At the DFT (r2SCAN) level, Ni3Pt2Co(10-10) [P-3m1] (4.6 Å thick) shows a magnetic moment per atom of 0.9 μB/atom.
At the PET-OMat-S (machine-learned potential) level, v_Ge× (site 2 of 3) in SnGe3SeTe3 [R3m] (32-site supercell, all Δμ = 0 relative to the elemental phases) shows a formation energy of 0.0 eV.
According to rVV10, Cu_Si in 1T-silicon ditelluride (site fraction 1/9) has a DOS near E_F (about ±0.4 eV) of 0.519 states/eV per atom.
According to DFT (PBEsol), TaZrC2(010) [C2/m] (6.4 Å thick) has an average nearest-neighbor distance of 2.133 angstrom, a slab thickness between the outermost nuclei of 4.801 angstrom and a min. internuclear distance of 2.045 angstrom.
At the r²SCAN+SOC level, ZrHf3C4 [P4/mmm] shows a DOS near E_F (about ±0.4 eV) of 0.124 states/eV per atom.
At the hybrid DFT (HSE06) level, the (10-11) surface of Cu2Sb3 [R-3c] (11.2 Å film) (remark: doubtful: it includes the strain energy of another functional's geometry) shows a surface energy per unit area of 0.5 J m-2.
According to hybrid DFT (HSE06), PtTiSr2O6(100) [I4/m] (8.2 Å thick) has a calculated E_g of 1.5 eV.
At the r²SCAN-L level, Pt_i× in Zn4Pt2Rh [I4/mmm] (28-site supercell, all Δμ = 0 relative to the elemental phases) (remark: doubtful: it includes the strain energy of another functional's geometry) shows a formation energy of -0.6 eV.
At the vdW-DF3-opt2 level, a sheet of Hf3S4Se2 [P31m] (2 layers thick) (remark: doubtful) shows an EA of 5.2 eV.
According to DFT (LDA), In4AuPd15 [P4/mmm] has a DOS near E_F (about ±0.4 eV) of 0.824 states/eV per atom.
According to DFT (r2SCAN), RbKMg2Sb2 [P4mm] has a lattice parameter a of 4.853 angstrom, a length of lattice vector c of 8.451 angstrom, a density of 3.477 g/cm^3, an average nearest-neighbor distance of 3.176 angstrom and a Sb–neighbour distance averaged over the 4 closest atoms of 2.926 angstrom.
According to hybrid DFT (HSE06), B2NP(100) [Pmn2_1] (4.3 Å thick) has a surface energy per unit area of 0.8 J m-2.
At the optB86b-vdW level, Al_Nb× in AlRuNbMg [F-43m] (supercell size: 32 atoms) (remark: doubtful) shows a net spin magnetisation per cell of 0.005 μB.
According to DFT (LDA), ZrSeS [Imma] (remark: doubtful: it includes the strain energy of another functional's geometry) has an E_mix (ref. ZrS2 and ZrSe2, both Fd-3m) of -0.245 meV per atom.
According to DFT (r2SCAN), Nb substituting for Fe in FeCo2Ga [Fm-3m] (1 in 8) has a substitutional energy of 0.0 eV.
According to LDA (VWN), Cd_Cu in CuCoTi2 [Fm-3m] (site fraction 1/8) has a DOS near E_F (about ±0.4 eV) of 1.243 states/eV per atom.
At the hybrid DFT (HSE06) level, a neutral Mo-on-Ag antisite in Mo5RuAgAl [Pmm2] (32-atom cell) (remark: doubtful: the average over energy may be far from the value at the Fermi level itself, and can even change the other way) shows a DOS near E_F (about ±0.4 eV) of 0.496 states/eV per atom.
At the DFT (PBEsol) level, the (100) surface of ScNiCu [Cmcm] (5.9 Å film) shows an E_vac − E_F of 4.1 eV.
According to r²SCAN+rVV10, a sheet of CuC4N2H4Cl2 has a valence band maximum below the vacuum level of 5.9 eV.
At the vdW-DF2 level, Ge9C(100) [Imm2] (3.8 Å thick) shows a calculated E_g^dir of 0.812 eV.
At the DFT (r2SCAN) level, Al substituting for Mg in Mg3Pd2Ag3 [P-62m] (1 in 9) shows a lattice parameter a of 7.284 angstrom, a length of lattice vector c of 2.963 angstrom, an average distance from the dopant site to its 12 nearest neighbors of 2.851 angstrom and a ΔV/V (per-atom volumes) of -1.160 %.
According to DD-r²SCANH, AlIn2ScN4 [R3m] has a calculated largest eigenvalue gap in the neighborhood of the Fermi level of 2.984 eV and a calculated highest occupied to lowest unoccupied eigenvalue gap of 2.984 eV.
At the rev-vdW-DF2 level, Co3Si [P6_3/mmc] shows a DOS near E_F (about ±0.4 eV) of 1.320 states/eV per atom.
At the DFT (r2SCAN) level, ZrTi2WN2 [Amm2] shows a DOS near E_F (about ±0.2 eV) of 0.525 states/eV per atom.
According to hybrid DFT (HSE06), Ga2MnTiY2B [Cm] has a DOS near E_F (about ±0.4 eV) of 0.382 states/eV per atom, a spin polarization P close to the Fermi level of 3.23 %, a maximum local spin moment of 3.796 μB and an E_mix (ref. Y2Mn2Ga2B and Y2Ti2Ga2B, both C2/m) of -277.0 meV per atom.
According to hybrid DFT (HSE06), Pd substituting for Mg in MgC2 [P42/mnm] (1 in 16) (remark: doubtful: the cell's symmetry or starting geometry may have kept it from a lower structure) has an average distance from the dopant site to its 2 nearest neighbors of 2.008 angstrom.
According to DFT (r2SCAN), Al6Ga2Co(001) [Immm] (12.5 Å thick) has an E_vac − E_F of 4.6 eV.
At the DFT (PBEsol) level, Bi substituting for Pb (site 1 of 2) in SrCaPb2Te4 [P2/m] (1 in 8) (remark: doubtful) shows a net spin magnetisation per cell of 0.161 μB and a maximum local spin moment of 0.054 μB.
According to r²SCAN+D3(BJ)-ATM+SOC, BiSrK(10-10) [P6_3/mmc] (15.3 Å thick) (remark: doubtful: it includes the strain energy of another functional's geometry) has a surface energy per unit area of 0.9 J m-2.
At the DFT (PBEsol) level, Al5N2AsSb2 [Imm2] shows a V/N of 17 Å3/atom.
According to DFT (PBEsol), a neutral Li-on-U antisite in Li2UN2 [P-3m1] (30-atom cell) has a DOS near E_F (about ±0.4 eV) of 0.674 states/eV per atom, a spin polarization P close to the Fermi level of 50.07 %, a net spin magnetisation per cell of 6.779 μB and a maximum local spin moment of 1.392 μB.
According to PET-OMat-S (machine-learned potential), v_Al× (site 1 of 7) in Al7InP2As6 [R3m] (48-site supercell, all Δμ = 0 relative to the elemental phases) has a formation energy of 3.9 eV.